DFT results

1. adsorbate-free W(110) surface, ordered monolayer of the amine C6H7N (R-NH2 → RNH2*, R = phenyl), 3.54 molecules/nm², 1 per cell: rev-vdW-DF2 (remark: this kind of calculation missed its lab check; such tilts were far too large) chain tilt with respect to the substrate normal 51 °